Within GGA-PBEsol, C4 Co1 Fe1 Mn2 [C2] is found to have a lattice constant a of 5.980 Å, a lattice constant b of 8.463 Å, a lattice constant c of 4.232 Å, a density of 5.976 g/cm³, a mean distance to the nearest neighbour of 1.825 Å and a mean distance from Fe to its 4 nearest neighbours of 1.818 Å.

Within r²SCAN, As1 Te1 Y1 [P4/nmm] is found to have a lattice constant a of 4.065 Å and a lattice constant c of 9.175 Å.

Within GGA-PBEsol, Fe5 Ni4 Pt4 [P-1] is found to have a lattice constant a of 3.614 Å, a lattice constant b of 6.919 Å and a lattice constant c of 6.919 Å.

Ge1 N1 Sr2 Zn1 [P21/m] was studied in r²SCAN, where its lattice constant a equals 7.164 Å, its lattice constant b equals 3.804 Å, its lattice constant c equals 9.031 Å, its density equals 4.674 g/cm³, its mean distance to the nearest neighbour equals 2.295 Å and its β of the conventional cell equals 109.1 °.

As1 Ca1 F1 Rh1 [P4/nmm] was studied in r²SCAN, where its lattice constant a equals 4.023 Å and its lattice constant c equals 8.190 Å.

O4 Sn3 Zn1 [Amm2] was studied in r2SCAN+D3(BJ), where its lattice constant a equals 3.819 Å, its lattice constant b equals 7.532 Å and its lattice constant c equals 19.03 Å.

I3 Na1 O8 [P-4] was studied in HSE, where its lattice constant a equals 8.243 Å and its lattice constant c equals 5.849 Å.

Within r2SCAN+D3(BJ), Cr substituting for Bi (6-fold site) in laitakarite (Bi4Se3) [R-3m] (1 in 16) is found to have a lattice constant a of 4.206 Å, a lattice constant c of 41.03 Å, a mean distance from the doped site to its 6 nearest neighbours of 2.677 Å and a change in volume per atom of -2.185 %.

Within r²SCAN, Au7GaSn2Sb2 [I4/mmm] is found to have a lattice constant a of 4.100 Å and a lattice constant c of 32.40 Å.

Substitutional Al on the B site in B2 Ba4 N4 O1 [Cmce] (1 in every 8 substituted) was studied in HSE, where its lattice constant a equals 16.00 Å, its lattice constant b equals 7.317 Å, its lattice constant c equals 7.352 Å, its mean distance from the doped site to its 2 nearest neighbours equals 1.707 Å and its change in volume per atom equals 2.407 %.

Within GGA-PBEsol, substitutional Sn on the Bi site in Bi1 Ca1 Cu1 [P63mc] (1 in every 8 substituted) is found to have a lattice constant a of 4.574 Å, a lattice constant c of 7.553 Å, a mean distance from the doped site to its 10 nearest neighbours of 3.002 Å and a change in volume per atom of -0.599 %.

Within r²SCAN, MgCdZn4O6 [C2/m] is found to have a lattice constant a of 13.37 Å, a lattice constant b of 3.070 Å, a lattice constant c of 6.195 Å, a density of 6.643 g/cm³, a mean distance to the nearest neighbour of 2.099 Å and a β of the conventional cell of 103.6 °.